## clean WC(0001) (W-terminated), bis(ethylcyclopentadienyl)ruthenium adsorbed on a full inhibitor layer of (dimethylamino)trimethylsilane (bound by SiMe3(NMe2) → SiC4H12N* + CH3*; 1.1 per nm²), cell footprint 0.88 nm²
optB88-vdW//r²SCAN+rVV10 results
remark: not checked against measurements; crowded by its periodic images
molecular adsorption energy (negative if bound): -1.19 eV

## W(110) surface covered by half a monolayer of oxygen on triply coordinated sites in a (2×1) pattern, bis(ethylcyclopentadienyl)ruthenium adsorbed, cell footprint 1.13 nm²
optB88-vdW//r²SCAN+rVV10 results
remark: not checked against measurements
molecular adsorption energy (negative if bound): -1.07 eV

## pristine (100) surface of TiN, (ethylcyclopentadienyl)(pyrrolyl)ruthenium adsorbed on a full inhibitor layer of acetic acid (bound by AcOH → C2H3O2* + ½ H2; 5.6 per nm²), cell footprint 1.78 nm²
r²SCAN+rVV10 results
remark: not checked against measurements; its electronic state is in doubt
molecular adsorption energy (negative if bound): -0.60 eV

## bare (110) face of molybdenum, MoCl5 adsorbed on a full inhibitor layer of (dimethylamino)dimethyl(octyl)silane (bound by SiMe2(nOct)(NMe2) → SiC12H28N* + ½ H2; 2.6 per nm²), less one molecule per cell,, cell footprint 1.54 nm²
rev-vdW-DF2//r²SCAN+rVV10 results
remark: not checked against measurements; the inhibitors move aside, over an unknown barrier
molecular adsorption energy (negative if bound): -6.35 eV